[r2SCAN on r2SCAN+rVV10 geometries] vacuum-separated HfO₂ (100) slab containing 6 cation layers and constructed from the monoclinic structure (space group P21/c), double-sided HF adsorption, 2 per side per 27 Å² cell (remark: not checked against measurements; sensitive to the arrangement of H): abs. face-to-face vacuum-level offset = 0.00 eV
[r2SCAN on r2SCAN+rVV10 geometries] a free-standing (110) film of 8 cation layers cut from monoclinic (P21/c) ZrO2, with 2 H2O taken up on each face per 39 Å² cell (remark: not checked against measurements; sensitive to the arrangement of H): abs. face-to-face vacuum-level offset = 0.02 eV
[r2SCAN on r2SCAN+rVV10 geometries] free-standing (110) slab of polar orthorhombic (Pca21) Hf₀.₅Zr₀.₅O₂ with 8 cation layers, polar along c, Hf and Zr ordered in alternate layers, after adsorption of 3 NH₃ on each face of the 37 Å² cell (remark: not checked against measurements; some molecules are loosely bound and turn easily; sensitive to the arrangement of H): abs. face-to-face vacuum-level offset = 0.01 eV